First-principles data

| compound | symmetry | system | functional | remark | result |
|---|---|---|---|---|---|
| Al<sub>2</sub>Hf<sub>2</sub>Si<sub>2</sub>C<sub>5</sub> | R3m | neutral Si antisite on the Al site (Si<sub>Al</sub>) (3-fold site), 44-atom simulation cell, with respect to the elemental phases | r²SCAN+SOC | - | defect formation energy 1.74 eV |
| V | Im-3m | Pt substituting for V, 12.5% Pt | r²SCAN+SOC | - | density of states within about 0.4 eV of the Fermi level 1.092 states/eV per atom |
| SnZrScC | P-6m2 | - | r²SCAN+D3(BJ)-ATM | - | density of states within about 0.2 eV of the Fermi level 0.328 states/eV per atom |
| Pd<sub>2</sub>ZrO<sub>6</sub> | P-31m | - | LDA | - | calculated band gap 1.24 eV |
| Mo<sub>3</sub>W<sub>2</sub>Nb<sub>2</sub>(001) surface | C2/m | 7.0 Å thin film | HSE06 | - | work function 3.83 eV |
| Fe<sub>2</sub>MoV(110) surface | P4/mmm | 5.8 Å thin film | GGA-PBEsol | doubtful | net moment 0.28 μB/atom |
| Ir<sub>8</sub>BaP<sub>4</sub>(110) surface | I4/m | 7.3 Å thin film | r²SCAN | - | density of states within about 0.2 eV of the Fermi level 0.397 states/eV per atom |
| Al<sub>3</sub>GaInSb<sub>5</sub> | Cm | - | GGA-PBEsol | - | calculated band gap 0.67 eV |